Computed values

LAK on r2SCAN geometries predicts that a Ga atom (neighbours O at 1.82, 1.85, 1.91 and 2.04 Å; nearest metal Ga at 2.98 Å; 4.96 Å from the defect) at an O vacancy holding one H (charge 0; as H on metal; the missing O was bonded to 3 Ga; nearest metals Ga at 1.9 Å, Ga at 1.9 Å, Ga at 2.5 Å, Ga at 3.3 Å and Ga at 3.5 Å) in amorphous In-Ga oxide (In:Ga = 1:5) (remark: a learned potential made the glass; this form is never the stable one in HSE06) has a Ns↑ − Ns↓ in the atom's PAW sphere of 0.011 electrons, a p-orbital spin population in the atom's PAW sphere of 0.024 electrons and a d contribution to the atomic spin moment inside the PAW sphere of 0.013 electrons.
r²SCAN gives a Ga atom (neighbours O at 1.85, 1.88 and 1.92 Å; H at 1.93 Å; nearest metal Ga at 2.59 Å; 1.86 Å from the defect) with the most spin in its sphere at an O vacancy holding one H (charge 0; as H on metal; the missing O was bonded to 3 Ga; nearest metals Ga at 1.7 Å, Ga at 1.9 Å, Ga at 2.2 Å, Ga at 3.0 Å and Zn at 3.4 Å) in amorphous InGaZnO4 quenched at 3 K/ps (remark: a learned potential made the glass; this form is never the stable one in HSE06) a Ns↑ − Ns↓ in the atom's PAW sphere of 0.071 electrons, a p-orbital spin population in the atom's PAW sphere of 0.071 electrons and a d contribution to the atomic spin moment inside the PAW sphere of 0.013 electrons.
r²SCAN gives an O atom (neighbours Ga at 1.84 Å (which has 3 O), Ga at 1.84 Å (4 O), Zn at 2.03 Å (4 O); 3.35 Å from the defect) at an O vacancy holding one H (charge 0; as H on metal; the missing O was bonded to 3 Ga; nearest metals Ga at 1.6 Å, Ga at 2.0 Å, Ga at 2.1 Å, Zn at 3.2 Å and Zn at 3.3 Å) in a-GaZnO (Ga:Zn = 1:1) (remark: a learned potential made the glass; it may ionize in a larger cell; this form is never the stable one in HSE06) a Ns↑ − Ns↓ in the atom's PAW sphere of 0.008 electrons and a p-orbital spin population in the atom's PAW sphere of 0.057 electrons.
LAK on r2SCAN geometries predicts that an O atom (neighbours Ga at 1.86 Å (which has 5 O), Ga at 1.87 Å (3 O), Ga at 1.87 Å (4 O); 2.99 Å from the defect) at an O vacancy with one H 2.3 Å away (charge 0; as H on metal; the missing O was bonded to 3 Ga; the metals nearest to the vacant site are Ga at 1.8 Å, Ga at 2.0 Å, Ga at 2.2 Å, Ga at 3.1 Å and Zn at 3.4 Å) in amorphous Ga-Zn oxide (Ga:Zn = 5:1) (remark: a learned potential made the glass; this form is never the stable one in HSE06) has a Ns↑ − Ns↓ in the atom's PAW sphere of 0.006 electrons and a p-orbital spin population in the atom's PAW sphere of 0.039 electrons.
HSE06 on r2SCAN geometries gives an In atom (neighbours O at 2.06, 2.07, 2.12, 2.28 and 2.51 Å; nearest metal Ga at 2.90 Å; 4.53 Å from the defect) at an O vacancy with one H 2.9 Å away (charge 0; as H on metal; the missing O was bonded to 3 In; the metals nearest to the vacant site are In at 2.1 Å, In at 2.5 Å, In at 2.6 Å, Ga at 2.7 Å and Ga at 3.1 Å) in amorphous In-Ga-Zn oxide (In:Ga:Zn = 2:1:3) (remark: a learned potential made the glass; the structure isn't a minimum in HSE06; it may ionize in a larger cell; this form is never the stable one in HSE06) a Ns↑ − Ns↓ in the atom's PAW sphere of 0.002 electrons, a p-orbital spin population in the atom's PAW sphere of 0.000 electrons and a d contribution to the atomic spin moment inside the PAW sphere of 0.000 electrons.
HSE06 on r2SCAN geometries predicts that an In atom (neighbours O at 2.17, 2.19, 2.22, 2.22, 2.35 and 2.54 Å; H at 2.13 Å; nearest metal Zn at 3.09 Å; 2.12 Å from the defect) at an O vacancy with one H 2.3 Å away (charge 0; as H on metal; the missing O was bonded to 1 In and 3 Zn; the metals nearest to the vacant site are Zn at 1.7 Å, Zn at 1.8 Å, Zn at 1.8 Å, In at 2.3 Å and Ga at 3.6 Å) in amorphous 1:1:4 indium-gallium-zinc oxide (remark: a learned potential made the glass; it may ionize in a larger cell; this form is never the stable one in HSE06) has a Ns↑ − Ns↓ in the atom's PAW sphere of 0.004 electrons, a p-orbital spin population in the atom's PAW sphere of 0.007 electrons and a d contribution to the atomic spin moment inside the PAW sphere of 0.003 electrons.
HSE06 on r2SCAN geometries gives an O atom (neighbours Ga at 1.85 Å (which has 3 O), Zn at 2.00 Å (4 O), Zn at 2.03 Å (4 O), In at 2.34 Å (6 O); 2.34 Å from the defect) at an O vacancy with one H 3.3 Å away (charge 0; as H on metal; the missing O was bonded to 1 Ga and 3 Zn; the metals nearest to the vacant site are Ga at 1.7 Å, In at 1.9 Å, Zn at 2.2 Å, Ga at 3.3 Å and In at 3.8 Å) in amorphous 3:2:1 indium-gallium-zinc oxide (remark: a learned potential made the glass; this form is never the stable one in HSE06) a Ns↑ − Ns↓ in the atom's PAW sphere of 0.006 electrons and a p-orbital spin population in the atom's PAW sphere of 0.080 electrons.
HSE06 on r2SCAN geometries gives a Zn atom (neighbours O at 1.94, 2.03 and 2.03 Å; H at 1.68 Å; nearest metal In at 2.94 Å; 1.68 Å from the defect) at an O vacancy holding one H (charge 0; as H on metal; the missing O was bonded to 2 In and 1 Zn; nearest metals Zn at 1.9 Å, In at 2.1 Å, In at 2.9 Å, In at 3.2 Å and In at 3.4 Å) in a-InZnO (In:Zn = 1:1) (remark: a learned potential made the glass; it may ionize in a larger cell; this form is never the stable one in HSE06) a Ns↑ − Ns↓ in the atom's PAW sphere of 0.004 electrons, a p-orbital spin population in the atom's PAW sphere of 0.005 electrons and a d contribution to the atomic spin moment inside the PAW sphere of 0.002 electrons.